Computed values

gas-phase ion-pair formation e⁻ + W(vinyl)F5 → WF5⁻ + C2H3⁺ + e⁻; B2GP-PLYP-D3(BJ)//ωB97X-D3(BJ) (remark: not checked against measurements); thermochemical threshold energy at 0 K: 8.80 eV
gas-phase ion-pair formation e⁻ + ZnCl2(NMe3) → ZnCl(NMe3)⁺ + Cl⁻ + e⁻; B2GP-PLYP-D3(BJ)//ωB97X-D3(BJ) (remark: not checked against measurements); thermochemical threshold energy at 0 K: 6.83 eV
gas-phase dissociative ionization e⁻ + Ta(NMe2) → Ta⁺ + NMe2 + 2 e⁻; CCSD(T)//ωB97X-D3(BJ) (remark: not checked against measurements; an atom's spin-orbit lowering may be too small); thermochemical threshold energy at 0 K: 11.20 eV
the gas-phase dissociative ionization e⁻ + Ge(O)Me2 → Ge(O)Me⁺ + CH3 + 2 e⁻; r²SCAN-D4//ωB97X-D3(BJ) (remark: not checked against measurements); thermochemical threshold energy at 0 K: 10.71 eV